KAgPuSe3 [Cmcm] by r2SCAN+rVV10 shifted to the HSE06 gap → n$_{∞}$ 2.88, high-frequency dielectric constant 8.31, index of refraction at 589 nm 2.37, long-wavelength birefringence 0.685, birefringence at 589 nm 0.296, optical absorption edge at 1 μm⁻¹ (direct transitions only) 1.26 eV
hexagonal FrCmTe$_{2}$ [P6$_{3}$/mmc, #194] by r2SCAN+rVV10 shifted to the HSE06 gap → n$_{∞}$ 2.55, high-frequency dielectric constant 6.48, index of refraction at 589 nm 2.94, long-wavelength birefringence 0.121, birefringence at 589 nm 0.363, optical absorption edge at 1 μm⁻¹ (direct transitions only) 2.16 eV
trigonal FeAlTeO$_{6}$ [P$\bar{3}$1c, #163] by r2SCAN+U shifted to the HSE06 gap → n$_{∞}$ 2.02, high-frequency dielectric constant 4.10, index of refraction at 589 nm 2.09, long-wavelength birefringence 0.023, birefringence at 589 nm 0.008, Abbe number V$_{d}$ 19
Sr2Pb2DyCu3O8 [No. 123] by r2SCAN shifted to the HSE06 gap → n$_{∞}$ 2.44, high-frequency dielectric constant 5.95, index of refraction at 589 nm 2.71, long-wavelength birefringence 0.180, birefringence at 589 nm 0.312, optical absorption edge at 1 μm⁻¹ (direct transitions only) 2.26 eV
rhombohedral Na$_{3}$(CO$_{3}$)F [R$\bar{3}$c, #167] by r2SCAN shifted to the HSE06 gap → n$_{∞}$ 1.48, high-frequency dielectric constant 2.19, index of refraction at 589 nm 1.49, long-wavelength birefringence 0.110, birefringence at 589 nm 0.116, Abbe number V$_{d}$ 69
tetragonal Ag$_{5}$AlF$_{8}$ [I$\bar{4}$, #82] by r2SCAN shifted to the HSE06 gap → n$_{∞}$ 1.66, high-frequency dielectric constant 2.74, index of refraction at 589 nm 1.70, long-wavelength birefringence 0.001, birefringence at 589 nm 0.010, optical absorption edge at 1 μm⁻¹ (direct transitions only) 2.85 eV
C10H17N3O6 [P-1] by r2SCAN+rVV10 shifted to the HSE06 gap → n$_{∞}$ 1.77, high-frequency dielectric constant 3.12, index of refraction at 589 nm 2.11, long-wavelength birefringence 0.392, birefringence at 589 nm 1.252, optical absorption edge at 1 μm⁻¹ (direct transitions only) 1.97 eV
Mn2ScInO6 [R3] by r2SCAN+U shifted to the HSE06 gap → n$_{∞}$ 2.63, high-frequency dielectric constant 6.94, index of refraction at 589 nm 2.80, long-wavelength birefringence 0.003, birefringence at 589 nm 0.975, optical absorption edge at 1 μm⁻¹ (direct transitions only) 1.71 eV
monoclinic MnTa$_{2}$S$_{6}$ [C2/m, #12] by r2SCAN+rVV10 shifted to the HSE06 gap → n$_{∞}$ 4.07, high-frequency dielectric constant 16.6, index of refraction at 589 nm 3.33, long-wavelength birefringence 1.973, birefringence at 589 nm 0.544, optical absorption edge at 1 μm⁻¹ (direct transitions only) 0.62 eV
hexagonal BBr$_{3}$ [P6$_{3}$/m, #176] by r2SCAN+rVV10 shifted to the HSE06 gap → n$_{∞}$ 1.79, high-frequency dielectric constant 3.21, index of refraction at 589 nm 1.83, long-wavelength birefringence 0.251, birefringence at 589 nm 0.276, Abbe number V$_{d}$ 31
C5H7I3N2 [P-1] by r2SCAN+rVV10 shifted to the HSE06 gap → n$_{∞}$ 2.22, high-frequency dielectric constant 4.91, index of refraction at 589 nm 2.66, long-wavelength birefringence 0.964, birefringence at 589 nm 1.802, optical absorption edge at 1 μm⁻¹ (direct transitions only) 2.50 eV
monoclinic Ra$_{2}$HIO$_{6}$ [Cm, #8] by r2SCAN shifted to the HSE06 gap → n$_{∞}$ 1.82, high-frequency dielectric constant 3.31, index of refraction at 589 nm 1.84, long-wavelength birefringence 0.024, birefringence at 589 nm 0.025, Abbe number V$_{d}$ 47
Ag1 Cl6 Cr1 Tl1 [C2, No. 5] by r2SCAN+U+rVV10 shifted to the HSE06 gap → n$_{∞}$ 2.40, high-frequency dielectric constant 5.75, index of refraction at 589 nm 2.34, long-wavelength birefringence 0.545, birefringence at 589 nm 0.772, optical absorption edge at 1 μm⁻¹ (direct transitions only) 1.05 eV
Bi2SeS2 [R-3m] by r2SCAN+rVV10 shifted to the HSE06 gap → n$_{∞}$ 3.70, high-frequency dielectric constant 13.7, index of refraction at 589 nm 4.84, long-wavelength birefringence 0.213, birefringence at 589 nm 0.350, optical absorption edge at 1 μm⁻¹ (direct transitions only) 1.84 eV
CaAl4O7 [C2/c] by r2SCAN shifted to the HSE06 gap → n$_{∞}$ 1.60, high-frequency dielectric constant 2.57, index of refraction at 589 nm 1.62, long-wavelength birefringence 0.021, birefringence at 589 nm 0.022, Abbe number V$_{d}$ 65; vs experimental value: refractive index = 1.64 (single crystal, approximate, 0.4% Nd), size of the birefringence = 0.035 (monoclinic, single crystal, at 589 nm)
orthorhombic Bi(SeO$_{3}$)Cl [Pnma, #62] by r2SCAN shifted to the HSE06 gap → n$_{∞}$ 2.05, high-frequency dielectric constant 4.19, index of refraction at 589 nm 2.11, long-wavelength birefringence 0.100, birefringence at 589 nm 0.114, Abbe number V$_{d}$ 25
triclinic Rb$_{2}$TlTiI$_{6}$ [P$\bar{1}$, #2] by r2SCAN+U+rVV10 shifted to the HSE06 gap → n$_{∞}$ 2.08, high-frequency dielectric constant 4.34, index of refraction at 589 nm 2.27, long-wavelength birefringence 0.055, birefringence at 589 nm 0.137, optical absorption edge at 1 μm⁻¹ (direct transitions only) 2.42 eV
orthorhombic NiNb$_{2}$O$_{6}$ [Pbcn, #60] by r2SCAN+U shifted to the HSE06 gap → n$_{∞}$ 2.27, high-frequency dielectric constant 5.16, index of refraction at 589 nm 2.35, long-wavelength birefringence 0.106, birefringence at 589 nm 0.116, Abbe number V$_{d}$ 24
monoclinic FrCuCl$_{4}$ [C2/c, #15] by r2SCAN+rVV10 shifted to the HSE06 gap → n$_{∞}$ 2.12, high-frequency dielectric constant 4.51, index of refraction at 589 nm 3.17, long-wavelength birefringence 0.453, birefringence at 589 nm 2.120, optical absorption edge at 1 μm⁻¹ (direct transitions only) 1.84 eV
C13H19AlCl2N2 [C2/c] by r2SCAN+rVV10 shifted to the HSE06 gap → n$_{∞}$ 1.64, high-frequency dielectric constant 2.70, index of refraction at 589 nm 1.67, long-wavelength birefringence 0.114, birefringence at 589 nm 0.125, Abbe number V$_{d}$ 33
rhombohedral CsKV$_{2}$Cl$_{8}$ [R$\bar{3}$, #148] by r2SCAN+U+rVV10 shifted to the HSE06 gap → n$_{∞}$ 1.68, high-frequency dielectric constant 2.84, index of refraction at 589 nm 1.72, long-wavelength birefringence 0.003, birefringence at 589 nm 0.004, Abbe number V$_{d}$ 26
triclinic Ba$_{3}$SrSb$_{2}$O$_{9}$ [P$\bar{1}$, #2] by r2SCAN shifted to the HSE06 gap → n$_{∞}$ 1.86, high-frequency dielectric constant 3.44, index of refraction at 589 nm 1.88, long-wavelength birefringence 0.013, birefringence at 589 nm 0.014, Abbe number V$_{d}$ 45
monoclinic Sn(SO$_{4}$)$_{2}$·2H$_{2}$O [P2$_{1}$/c, #14] by r2SCAN+rVV10 shifted to the HSE06 gap → n$_{∞}$ 1.62, high-frequency dielectric constant 2.63, index of refraction at 589 nm 1.64, long-wavelength birefringence 0.035, birefringence at 589 nm 0.036, Abbe number V$_{d}$ 68
Cs2RbBr3 [Immm] by r2SCAN+rVV10 shifted to the HSE06 gap → n$_{∞}$ 1.61, high-frequency dielectric constant 2.61, index of refraction at 589 nm 1.64, long-wavelength birefringence 0.001, birefringence at 589 nm 0.001, Abbe number V$_{d}$ 38
tetragonal Ra$_{3}$TiO$_{5}$ [I4/mcm, #140] by r2SCAN shifted to the HSE06 gap → n$_{∞}$ 1.96, high-frequency dielectric constant 3.82, index of refraction at 589 nm 1.99, long-wavelength birefringence 0.016, birefringence at 589 nm 0.018, Abbe number V$_{d}$ 37
monoclinic CdPuCl$_{6}$ [C2/m, #12] by r2SCAN+rVV10 shifted to the HSE06 gap → n$_{∞}$ 1.90, high-frequency dielectric constant 3.60, index of refraction at 589 nm 1.97, long-wavelength birefringence 0.108, birefringence at 589 nm 0.157, optical absorption edge at 1 μm⁻¹ (direct transitions only) 2.63 eV
monoclinic P$_{2}$S$_{5}$ [C2/c, #15] by r2SCAN+rVV10 shifted to the HSE06 gap → n$_{∞}$ 2.42, high-frequency dielectric constant 5.87, index of refraction at 589 nm 2.60, long-wavelength birefringence 0.289, birefringence at 589 nm 0.334, optical absorption edge at 1 μm⁻¹ (direct transitions only) 2.68 eV
orthorhombic C$_{10}$H$_{8}$CdCl$_{2}$N$_{2}$ [Pban, #50] by r2SCAN+rVV10 shifted to the HSE06 gap → n$_{∞}$ 1.81, high-frequency dielectric constant 3.29, index of refraction at 589 nm 1.86, long-wavelength birefringence 0.322, birefringence at 589 nm 0.368, Abbe number V$_{d}$ 24
triclinic Bi$_{3}$O$_{2}$(PO$_{4}$)$_{2}$ [P$\bar{1}$, #2] by r2SCAN shifted to the HSE06 gap → n$_{∞}$ 2.52, high-frequency dielectric constant 6.36, index of refraction at 589 nm 2.02, long-wavelength birefringence 0.398, birefringence at 589 nm 0.686, optical absorption edge at 1 μm⁻¹ (direct transitions only) 1.08 eV
Rb2Ga2As2O [C2/m] by r2SCAN+rVV10 shifted to the HSE06 gap → n$_{∞}$ 2.56, high-frequency dielectric constant 6.53, index of refraction at 589 nm 2.97, long-wavelength birefringence 0.503, birefringence at 589 nm 0.913, optical absorption edge at 1 μm⁻¹ (direct transitions only) 2.07 eV
monoclinic Na$_{2}$PSeS$_{2}$ [C2/m, #12] by r2SCAN shifted to the HSE06 gap → n$_{∞}$ 2.09, high-frequency dielectric constant 4.35, index of refraction at 589 nm 2.17, long-wavelength birefringence 0.149, birefringence at 589 nm 0.163, Abbe number V$_{d}$ 18
orthorhombic Na$_{2}$LiTlCl$_{4}$ [Cmcm, #63] by r2SCAN+rVV10 shifted to the HSE06 gap → n$_{∞}$ 1.75, high-frequency dielectric constant 3.08, index of refraction at 589 nm 1.79, long-wavelength birefringence 0.019, birefringence at 589 nm 0.020, Abbe number V$_{d}$ 31